Computed values

1. gaseous Pd(MeCp)(allyl), name: (allyl)(methylcyclopentadienyl)palladium: binary-encounter-Bethe (BEB) theory on G0W0 levels//ωB97X-D3(BJ) (remark: not checked against measurements) total electron-impact ionization cross section at 8 eV 0.255 Å², total electron-impact ionization cross section at 10 eV 1.41 Å², total electron-impact ionization cross section at 12 eV 3.12 Å², total electron-impact ionization cross section at 15 eV 6.67 Å², total electron-impact ionization cross section at 20 eV 13.2 Å², total electron-impact ionization cross section at 30 eV 22.4 Å²
2. gaseous Mo(N2), name: (dinitrogen)molybdenum: binary-encounter-Bethe (BEB) theory on G0W0 levels//ωB97X-D3(BJ) (remark: not checked against measurements) total electron-impact ionization cross section at 8 eV 0.251 Å², total electron-impact ionization cross section at 10 eV 1.49 Å², total electron-impact ionization cross section at 12 eV 2.68 Å², total electron-impact ionization cross section at 15 eV 4.08 Å², total electron-impact ionization cross section at 20 eV 5.93 Å², total electron-impact ionization cross section at 30 eV 8.27 Å²
3. gaseous Ti(NHMe)(NMe2)3, name: tris(dimethylamido)(methylamido)titanium: binary-encounter-Bethe (BEB) theory on G0W0 levels//ωB97X-D3(BJ) (remark: not checked against measurements) total electron-impact ionization cross section at 8 eV 0.0526 Å², total electron-impact ionization cross section at 10 eV 1.34 Å², total electron-impact ionization cross section at 12 eV 3.03 Å², total electron-impact ionization cross section at 15 eV 6.64 Å², total electron-impact ionization cross section at 20 eV 14.8 Å², total electron-impact ionization cross section at 30 eV 26.3 Å²
4. gaseous Ta(SH)2, name: bis(sulfanyl)tantalum: binary-encounter-Bethe (BEB) theory on G0W0 levels//ωB97X-D3(BJ) (remark: not checked against measurements; a ground state's spin is unsure) total electron-impact ionization cross section at 8 eV 0.188 Å², total electron-impact ionization cross section at 10 eV 1.05 Å², total electron-impact ionization cross section at 12 eV 2.44 Å², total electron-impact ionization cross section at 15 eV 4.95 Å², total electron-impact ionization cross section at 20 eV 8.55 Å², total electron-impact ionization cross section at 30 eV 12.6 Å²
5. gaseous Fe(CO)4(NMe3), name: tetracarbonyl(trimethylamine)iron: binary-encounter-Bethe (BEB) theory on Hartree-Fock orbitals with an ωB97M-V threshold (remark: not checked against measurements; its ionization threshold is unsure) total electron-impact ionization cross section at 8 eV 0.194 Å², total electron-impact ionization cross section at 10 eV 0.682 Å², total electron-impact ionization cross section at 12 eV 1.12 Å², total electron-impact ionization cross section at 15 eV 2.00 Å², total electron-impact ionization cross section at 20 eV 5.41 Å², total electron-impact ionization cross section at 30 eV 12.8 Å²
6. gaseous Ni(OH)(iPr-amd), name: (N,N'-diisopropylacetamidinato)(hydroxo)nickel: binary-encounter-Bethe (BEB) theory on G0W0 levels//ωB97X-D3(BJ) (remark: not checked against measurements) total electron-impact ionization cross section at 8 eV 0.0267 Å², total electron-impact ionization cross section at 10 eV 0.398 Å², total electron-impact ionization cross section at 12 eV 1.28 Å², total electron-impact ionization cross section at 15 eV 3.97 Å², total electron-impact ionization cross section at 20 eV 10.3 Å², total electron-impact ionization cross section at 30 eV 20.0 Å²